{"compound": "an adatom of In on free-standing monolayer 2H-MoSe2", "method": "r²SCAN+rVV10", "remark": "the carrier is lower when delocalised; such values missed their lab check", "(-/0) charge transition level above the VBM [eV]": 2.03, "(-/0) charge transition level below the CBM [eV]": -0.46, "(0/-1) charge transition level relative to the vacuum level [eV]": -3.55}
{"compound": "CH₃CHOH* → CH₃CHO* + H* on Mo(110)", "method": "harmonic transition-state theory on optB88-vdW//rev-vdW-DF2", "remark": "the same calculation in rev-vdW-DF2 missed its lab check on barriers", "log10 kf(200 °C) in s⁻¹": 8.0, "log10 kf(300 °C) in s⁻¹": 8.8, "log10 kf(400 °C) in s⁻¹": 9.4, "lg(k_rev/s⁻¹) at 300 °C, site-normalised, unit coverages": -3.2}
{"compound": "CsCl-type LuPd", "space_group": "Pm-3m", "method": "PBEsol + Boltzmann transport", "remark": "the same calculation in r2SCAN missed its lab check; the phonons aren't converged", "phonon-limited electrical resistivity at 295 K [μΩ cm]": 7.91, "phonon-limited electrical resistivity at 373 K [μΩ cm]": 10.1, "phonon-limited electrical resistivity at 673 K [μΩ cm]": 18.2}
{"compound": "gas-phase dissociative ionization e⁻ + Ru(EtCp)(dmpd) → Ru(dmpd)⁺ + EtCp + 2 e⁻", "system": "dmpd: 2,4-dimethylpentadienyl", "method": "r²SCAN-D4//ωB97X-D3(BJ)", "remark": "not checked against measurements", "thermodynamic energy threshold E_thr at 0 K [eV]": 10.74}
{"compound": "amorphous InGaZnO4", "system": "Zn atom (bonded to 4 O; 3.88 Å from the defect) at interstitial H (charge -1; as a hydroxyl; nearest metals Zn at 2.4 Å, Zn at 2.5 Å, Ga at 2.5 Å, Ga at 2.5 Å and In at 2.8 Å)", "method": "DFT-r2SCAN", "remark": "such values missed their lab check; a learned potential made the glass; metals trap two of the electrons, and in HSE06 such forms are almost never as stable as charge +1", "⁶⁷Zn quadrupole coupling constant (C_Q) [MHz]": 15.2, "EFG asymmetry parameter η": 0.69}
{"compound": "surface reaction SiI(CH₃)₃_ads → SiI(CH₃)₂_ads + CH₃_ads over Cu(111)", "method": "harmonic transition-state theory on rev-vdW-DF2", "remark": "this method missed its lab check on barriers; an adsorbate has partly split; only an estimate, as no saddle converged", "lg(k_rev/s⁻¹) at 300 °C, site-normalised, unit coverages": 4.4}
{"compound": "OH-terminated amorphous HfO₂ (6.7 OH nm⁻²)", "system": "band of the O-H stretch of OH bonded to two Hf (the highest in wavenumber of 3 such; one mode per cell), cell area 1.2 nm²", "method": "r²SCAN+rVV10", "remark": "not checked against measurements; one small patch, and a learned potential made the glass", "infrared intensity per cell for polarization perpendicular to the surface [km/mol]": 43}
{"compound": "Si-N cleavage reaction in the SiN_x wet etch by aqueous H₂SO₄ (model cluster Si(NHSiH₃)₃-NH₂)", "system": "3 extra explicit H2O, [preassociated etchant] = 1 M, associative mechanism", "method": "r²SCAN-D4/SMD//B3LYP-D4", "remark": "this method missed its lab check; ωB97M-V's Si-N barriers are far below those from measured etch rates", "activation free energy at 25 °C (largest rise from the reactants or any earlier minimum) [kJ/mol]": 25.3, "log10 of the Eyring rate constant per bond (s⁻¹) at 25 °C and 1 M preassociated etchant": 8.4}
{"compound": "bare Si(001)-2×1", "system": "gain peak (mostly the P-H stretch of PH2 bonded to Si) in the infrared difference spectrum (after less before, reacting groups only, field normal to the surface, 20 cm-1 line width) of the step PH3(g) → PH2* + H* (at the two atoms of one dimer (bare Si and bare C)), cell area 2.4 nm²", "method": "r²SCAN+rVV10", "remark": "not checked against measurements; this method's intensities are noisy on Si and Ge, and weak ones by twofold or more; the product may have lower forms", "gain in integrated IR intensity per cell, taken as that of one line of matching height [km/mol]": 2.4}
{"compound": "α-quartz silicon(IV) oxide", "system": "Feᵢ, total magnetic moment 3 μB for q = -1 and 2 μB for q = -2, metastable configuration at q = -2", "method": "HISS", "remark": "such values missed their lab check", "reorganization energy in charge state -1, from the optimized geometry of charge state -2 [eV]": 1.52}
{"compound": "clean tungsten (110) surface", "system": "HfCl4 adsorbed on a full inhibitor layer of butyltrihydroxysilane (bound by Si(nBu)(OH)3 → SiC4H11O3* + ½ H2; 5.4 per nm²), less one molecule per cell,, lateral cell area 1.48 nm², under 10 Pa of gas", "method": "transition-state theory on rev-vdW-DF2//r²SCAN+rVV10", "remark": "not checked against measurements; the reference layer relaxed to a lower form; with estimated vibrations", "log10 of the equilibrium fractional coverage by the intact molecule at 250 °C, ignoring reactions": -10.4}
{"compound": "the reaction Ru(CH2CHCH2)2(cod)* → Ru(CH2CHCH2)(CH2CCH2)(cod)* + H* on Ru(0001)", "system": "cod: 1,5-cyclooctadiene", "method": "RPBE//rev-vdW-DF2", "remark": "it probably has a faster way to split", "transition-state level on the energy profile, with the gas-phase reactant as zero [eV]": 1.60}
{"compound": "AlCl₃ on clean α-Al₂O₃(1-102)", "system": "intact molecule, surface coverage 0.82 nm^-2", "method": "r²SCAN+rVV10", "sum of the net atomic Bader charges over the adsorbate [e]": 0.01, "ΔE_vac on adsorption [eV]": 0.64}
{"compound": "polar orthorhombic (Pca21) Hf0.5Zr0.5O2 with La on 6.25% of the cation sites and compensating vacancies on 1.56% of the O sites", "system": "stress-free, one quasi-random Hf15Zr15La2O63 cell, single domain, axis 1 the long one and 3 along the polarization as counted from fluorite", "method": "DFT-r2SCAN", "remark": "not checked against measurements", "piezoelectric coefficient d33 [pm/V]": -1.9, "piezoelectric coefficient d31 [pm/V]": -3.9, "piezoelectric coefficient d32 [pm/V]": -2.8, "piezoelectric coefficient d15 [pm/V]": -5.1, "piezoelectric coefficient d24 [pm/V]": 7.1, "effective piezoelectric coefficient d33,f of a clamped film along c [pm/V]": -3.90}
{"compound": "amorphous ternary oxide containing indium and gallium in a mole ratio of 1 to 1", "system": "H on metal at an O vacancy holding one H (charge +1)", "method": "DFT-r2SCAN", "remark": "such values missed their lab check, which had only other elements; a learned potential made the glass; some sites include a lasting rearrangement of the glass", "mean magnitude of the ²H quadrupolar coupling constant C_Q over 12 sites [MHz]": 0.066, "²H nuclear quadrupole coupling constant C_Q (absolute value, minimum over 12 sites) [MHz]": 0.038, "largest ²H NMR quadrupolar coupling magnitude C_Q in a set of 12 sites [MHz]": 0.082, "1σ variation over 12 sites in the unsigned ²H NMR quadrupolar coupling C_Q [MHz]": 0.015, "size of the quadrupole coupling C_Q of ²H (mean over the 3 sites where it's bonded to 2 In) [MHz]": 0.054, "size of the quadrupole coupling C_Q of ²H (mean over the 7 sites where it's bonded to 1 In and 1 Ga) [MHz]": 0.073}
{"compound": "process HCl + Si(OH)₃(OGa(OH)₂(H₂O)) → Si(OH)₄ + GaCl(OH)₂(H₂O) in the aqueous phase", "system": "pure water as a continuum only, non-dissociated solutes at 1 mol/L", "method": "ωB97M-V/C-PCM//B3LYP-D4", "remark": "checked against only a few measurements", "ΔrG(25 °C) [kJ/mol]": -45.1}
{"compound": "a free-standing (100) film of 8 cation layers cut from polar orthorhombic (Pca21) Hf0.5Zr0.5O2", "system": "polar axis c, Hf and Zr in alternate planes, in-plane lattice relaxed, with areas as cut, bare, faces named by its polarization as cut", "method": "r²SCAN+rVV10", "remark": "not checked against measurements; the film left that phase as it relaxed, and what it became depends on the search", "d_1,2 (cation layers numbered from the P+ surface) [angstrom]": 2.462, "d_2,3 (cation layers numbered from the P+ surface) [angstrom]": 2.733, "d_3,4 (cation layers numbered from the P+ surface) [angstrom]": 2.446, "d_4,5 (cation layers numbered from the P+ surface) [angstrom]": 2.724, "d_5,6 (cation layers numbered from the P+ surface) [angstrom]": 2.447, "d_6,7 (cation layers numbered from the P+ surface) [angstrom]": 2.733}
{"compound": "zinc blende indium monophosphide", "space_group": "No. 216", "system": "Inᵢ, charge +1, atom: In with 4 P at 2.53 to 2.69 Å and 1 In at 3.09 Å, bonded to the defect's own In", "method": "DFT-r2SCAN", "ground-state q_Bader(In) [e]": 0.81, "In Bader charge variation ΔQ with respect to the perfect lattice [e]": -0.01}
{"compound": "c-C5H5(a) → c-[CCHCHCHCH](a) + H(a) on Ir(211)", "method": "harmonic transition-state theory on optB88-vdW//rev-vdW-DF2", "remark": "the same calculation in rev-vdW-DF2 missed its lab check on barriers", "log10 kf(200 °C) in s⁻¹": 1.2, "log10 kf(300 °C) in s⁻¹": 3.4, "log10 kf(400 °C) in s⁻¹": 4.9, "lg(k_rev/s⁻¹) at 300 °C, site-normalised, unit coverages": 4.1}
{"compound": "AlF adsorbed on Al/Ni-terminated NiAl(110)", "method": "RPBE//rev-vdW-DF2", "remark": "the same calculation in rev-vdW-DF2 missed its lab check", "binding energy to the surface (negative if bound) [eV]": -1.91, "ΔEf (vs. Al(s), HF(g), H₂(g)) [eV]": -1.86}
{"compound": "aluminium", "space_group": "No. 225", "system": "cleavage along a (111) plane decorated with H interstitials, H areal density 7.26 nm⁻², i.e. 1 per 2 in-plane primitive cells, uncharged cell, interlayer spacing 2.30 Å at the cut", "method": "RPBE on rescaled r²SCAN geometries", "remark": "not checked against measurements", "relaxed cleavage energy (sum over both faces) [J/m²]": 0.906}
{"compound": "amorphous In-Ga-Zn oxide (In:Ga:Zn = 2:1:3)", "system": "O atom (neighbours Zn at 1.93 Å (which has 5 O), In at 2.03 Å (4 O), In at 2.08 Å (5 O); 3.21 Å from the defect) at an O vacancy (charge +1; the missing O was bonded to 1 In and 2 Zn; nearest metals Zn at 1.5 Å, In at 2.0 Å, Zn at 2.6 Å, Zn at 3.3 Å and Zn at 3.4 Å)", "method": "DFT-r2SCAN", "remark": "a learned potential made the glass; it may ionize in a larger cell; this form is never the stable one in HSE06", "s-like net spin within the atom's PAW radius [electrons]": 0.006, "spin-up minus spin-down p occupancy of the atom's PAW sphere [electrons]": 0.064}
{"compound": "amorphous InGaZnO_x (In/Ga/Zn molar ratio 2/3/1)", "system": "O atom (bonded to 1 In and 2 Ga at 1.83 to 2.24 Å), sample 2, generated by quenching, no defect introduced", "method": "DFT-r2SCAN", "remark": "such values missed their lab check; a learned potential made the glass", "electric quadrupole coupling constant C_Q of the O-17 nucleus [MHz]": 5.77, "EFG asymmetry parameter η": 0.35}
{"compound": "wurtzite Al₀.₆₇Sc₀.₃₃N with 12.5% Mg on the cation sublattice compensated by V_N on 4.17% of N sites", "system": "unstressed, disorder represented by a single Al₂₆Sc₁₆Mg₆N₄₆ quasirandom cell", "method": "r²SCAN+rVV10", "remark": "not checked against measurements", "unit-cell edge length a [angstrom]": 3.332, "c-axis lattice constant [angstrom]": 4.893}